Computed values

DFT-r2SCAN predicts that a F substitutional on O (FO) (4-fold site) in monoclinic HgWO4 (C2/c, monoclinic) (1/16 substitution) has a ΔE_sub of 0.30 eV.
vdW-DF3-opt1 predicts that Cu substituting for Ge (site 1 of 2) in Pt2Ge (P31m) (1 in 9) (remark: doubtful) has a ΔE_sub of 1.29 eV.
r2SCAN+D3(BJ)-ATM+SOC predicts that a Cd substitutional on Al (CdAl) (site 2 of 6) in monoclinic GaAl6NP6 (Cm, monoclinic) (1/18 substitution) (remark: doubtful) has a ΔE_sub of 2.26 eV.
DFT-PBEsol gives an O substitutional on N (ON) (site 2 of 8) in monoclinic Zn3In2Ge3N8 (Pm, monoclinic) (1/16 substitution) a ΔE_sub of -1.08 eV.
LAK predicts that a vanadium substitutional on Cr in C15 NbCr2 (Fd-3m, cubic) (1/16 substitution) (remark: doubtful: it includes the strain energy of another functional's geometry) has a ΔE_sub of -0.89 eV.
MS0 predicts that P substituting for As in InAsS4 (I-4) (1 in 5) (remark: doubtful: it includes the strain energy of another functional's geometry) has a ΔE_sub of -1.05 eV.
optB88-vdW predicts that an As substitutional on Ge (AsGe) (next to 2 Ge and 2 Si) in monoclinic Sn2Ge3Si7 (Cm, monoclinic) (1/9 substitution) (remark: doubtful: it includes the strain energy of another functional's geometry) has a ΔE_sub of 0.53 eV.
SevenNet-0 (machine-learned potential) gives a Se substitutional on Br (SeBr) in orthorhombic Tl2O2ClBr (Pmm2, orthorhombic) (1/4 substitution) (remark: doubtful: it includes the strain energy of another functional's geometry) a ΔE_sub of 1.38 eV.